Calculated properties

crystal & space group & case & method & remark & result & measured \\
\hline
NaTiWO$_{4}$ & P3m1, no. 156 & two-dimensional crystal, 1 layer thick & DFT-HSE06 & - & max. atomic spin moment m$_{s}$ 0.367 μB & - \\
LiH2N & C2 & neutral N vacancy, 32-atom cell & DFT-r2SCAN & - & M$_{tot}$ per cell 1 μB; max. atomic spin moment m$_{s}$ 0.073 μB & - \\
LiNO₃ & R3̄c & - & DFT-PBEsol & - & theoretical width of the largest electronic gap close to E$_{F}$ 3.087 eV; theoretical E$_{LUMO}$ − E$_{HOMO}$ 3.087 eV & - \\
NiFeSb & R3m & Au substituting for Ni, 1 in 8 & r²SCAN+rVV10 & doubtful: it includes the strain energy of another functional's geometry & substitution energy E$_{sub}$ 1.13 eV & - \\
Ca2NH & P-3m1 & (10-10) surface, 15.0 Å film & DFT (LDA) & - & electron affinity χ 1.60 eV & - \\
MgCdZn$_{3}$Se$_{5}$ & Imm2, no. 44 & - & DFT-PBEsol & - & wavenumber of the lowest-lying optical phonon at the Brillouin zone centre (negative if imaginary) 36.98 cm^-1 & - \\
Al$_{4}$PBi$_{2}$Sb & I$\bar{4}$2m, no. 121 & - & PBEsol+D3 & - & average electron effective mass 0.26 mₑ & - \\
MgCd$_{4}$ZnSe$_{6}$ & Pm, no. 6 & - & DFT (LDA) & - & average electron effective mass 0.08 mₑ & - \\
Al2PSb & P-4m2 & neutral P vacancy, 32-atom cell & DFT (LDA) & - & theoretical E$_{LUMO}$ − E$_{HOMO}$ 0.000 eV & - \\
TiSi$_{2}$ & - & thin (001)-oriented layer, ~9 Å thick & DFT-PBEsol & - & E$_{vac}$ − E$_{F}$ 3.52 eV & - \\
CSi$_{3}$ & R3m, no. 160 & Si-site As (next to 3 C), substituted fraction x = 1/21 & DFT-PBE & - & a 3.481 angstrom; c-axis lattice parameter 17.50 angstrom; average bond length at the dopant site (3 nearest neighbors) 2.421 angstrom; change in average atomic volume 3.303 % & - \\
GeSiO$_{4}$ (100) surface & Pmn2$_{1}$, no. 31 & slab thickness = 7.0 Å & DFT-PBEsol & - & theoretical VBM–CBM gap 1.04 eV & - \\
zinc-blende InAs & F$\bar{4}$3m, no. 216 & neutral As on the In site, 32-atom supercell, In-rich conditions & DFT-PBE & - & ΔE$_{f}$ 2.02 eV & - \\
NbC (110) surface & F$\bar{4}$3m, no. 216 & slab thickness = 3.4 Å & DFT-PBE & - & specific surface energy 2.07 J m⁻² & NbC (Fm-3m): mean surface energy = 2.35 J/m² \\
BiSb$_{3}$Se$_{2}$Te$_{4}$ & - & two-dimensional crystal & HSE06@PBE & - & ionisation energy 5.13 eV & - \\
TiNbSi4 & P21/m & (010) surface, 5.4 Å film & SevenNet-0 (machine-learned potential) & - & specific surface energy 1.54 J m⁻² & - \\